Cd2AsPSe6 [R3], nanosheet, 2-layer stack / rVV10 / cleavage energy 0.37 J/m2
3R-molybdenum diselenide, nanosheet, 2-layer stack / PBE+D3(BJ) / cleavage energy 0.57 J/m2
LaSi2TaO8 [I-4m2] / DFT-PBE / volume 12.1 Å³/atom
ordered Sc0.5Al0.5N [R-3m], sulfur replacing nitrogen (SN), 1 out of 14 / DFT-PBEsol / substitution energy 2.34 eV
Sc4Au4SnGe3 [P-43m] / SCAN / formation energy -0.99 eV/atom
AgCuO(100) surface [P4322], 8.8 Å thick film / HSEsol / ionization potential 6.23 eV
GaAl2Sb3, slab cut parallel to the (11-20) plane, approximately 9 Å thick, {110} in cubic notation, with bismuth replacing the outermost antimony / HSE06@PBE / ionization potential 4.59 eV
GeSi9C2 [P1], neutral Si vacancy (site 9 of 9), 24-atom cell / DFT-r2SCAN / largest shift of a host atom 0.513 Å
sphalerite (zinc sulfide), (110) surface, 3.9 Å thick film / DFT-PBE / mean distance to the nearest neighbour 2.266 Å / distance between the film's outermost nuclei 2.211 Å / shortest distance between two atoms 2.266 Å
gallium phosphide / DFT-PBE / formation energy -0.42 eV/atom [measured: formation enthalpy = -24.4 kcal/mol (sphalerite, 298 K, dissociation pressure)]
WMo2Si6, (001) film, about 10 Å thick ({100} on the underlying tetragonal axes) / DFT-PBEsol / lattice constant a 3.196 Å / lattice constant b 7.821 Å / mean distance to the nearest neighbour 2.552 Å / height between the outermost atoms 7.881 Å
Li2BaTa2O7 [I4/mmm], neutral Ta vacancy, 24-atom cell, from the pure elements / DFT-PBEsol / formation energy 17.84 eV